Simulation summary

harmonic transition-state theory on r2SCAN+rVV10//rev-vdW-DF2 gives AlCl* → Al* + Cl* on Mo(321) (remark: the same calculation in rev-vdW-DF2 missed its lab check on barriers) a log10 of the forward rate constant in s⁻¹ at 200 °C of 11.3, a log10 of the forward rate constant in s⁻¹ at 300 °C of 11.5, a log10 of the forward rate constant in s⁻¹ at 400 °C of 11.6, a log10 of the backward rate constant in site⁻¹ s⁻¹ at 300 °C and unit coverages of 7.2 and a log10 of the reactive sticking coefficient at 300 °C of 0.0.
harmonic transition-state theory on rev-vdW-DF2 predicts that dissociation of adsorbed cyclo[CH(SiH₃)CHCHCHCH] into adsorbed Cp and adsorbed SiH₃ on Si-terminated C54-TiSi₂(111) (remark: this method missed its lab check on barriers) has a log10 of the forward rate constant in s⁻¹ at 200 °C of 8.0, a log10 of the forward rate constant in s⁻¹ at 300 °C of 8.7, a log10 of the forward rate constant in s⁻¹ at 400 °C of 9.2 and a log10 of the reactive sticking coefficient at 300 °C of -2.9.
harmonic transition-state theory on r2SCAN+rVV10//rev-vdW-DF2 predicts that the reaction Ru(tmm)(CO)3* + O* → Ru(CO)3* + CH2C(CH2)CH2O* on Ru(0001) precovered with 5.0 O per nm² (1.59 nm² cell, tmm: trimethylenemethane) (remark: the same calculation in rev-vdW-DF2 missed its lab check on clean surfaces' barriers; the barrier may be too low, as DFT didn't follow the whole path; DFT didn't follow the whole path; the saddle is mainly another motion than the bond's breaking; may be too fast, as any rise to the separated fragments isn't counted) has a log10 of the forward rate coefficient in s⁻¹ per surface site at 200 °C, for unit coverages of the reactants of -2.4, a log10 of the forward rate coefficient in s⁻¹ per surface site at 300 °C, for unit coverages of the reactants of 0.2 and a log10 of the forward rate coefficient in s⁻¹ per surface site at 400 °C, for unit coverages of the reactants of 2.0.
harmonic transition-state theory on optB88-vdW//rev-vdW-DF2 predicts that the reaction chd* → cyclo[CH2CHCHCHCHCH]* + H* on Al-terminated γ-TiAl(110) (chd: 1,3-cyclohexadiene) (remark: the same calculation in rev-vdW-DF2 missed its lab check on barriers) has a log10 of the forward rate constant in s⁻¹ at 200 °C of 5.2, a log10 of the forward rate constant in s⁻¹ at 300 °C of 6.4, a log10 of the forward rate constant in s⁻¹ at 400 °C of 7.3, a log10 of the backward rate constant in site⁻¹ s⁻¹ at 300 °C and unit coverages of 3.8 and a log10 of the reactive sticking coefficient at 300 °C of -3.9.